Calculated properties

Task: estimate the HSE06 result for a neutral In-on-Sr antisite in SrIn2N2 in P63/mmc (40-atom cell).
Answer: computed maximum bandgap in the neighbourhood of the Fermi energy 0.394 eV and computed highest occupied to lowest unoccupied eigenvalue gap 0.000 eV

Task: estimate the LDA result for InGa<sub>3</sub>ScAlN<sub>6</sub> in R3.
Answer: computed maximum bandgap in the neighbourhood of the Fermi energy 1.768 eV and computed highest occupied to lowest unoccupied eigenvalue gap 1.768 eV